amorphous InGaZnO4, O atom (neighbours Zn at 1.94 Å (which has 4 O), In at 2.14 Å (5 O), In at 2.14 Å (5 O), In at 2.34 Å (7 O)), defect-free, quenched sample 7, 1 eV broadening, energy scale calibrated to ZnO's measured peak by r2SCAN with a full core hole (remark: not checked against measurements; a learned potential made the glass) → X-ray absorption cross-section σ at O K-edge peak 1 of 2 0.92 Mb, O K-edge XAS intensity at the top of peak 2 of 2 (as a cross section) 0.84 Mb